Computed values

| crystal | space group | method | result |
|---|---|---|---|
| Lu2Sr2O5 | P2_1/m | r2SCAN meta-GGA | calculated VBM–CBM gap 3.8 eV |
| PbYNa | F-43m | r²SCANh | cell volume per atom 32 Å^3/atom |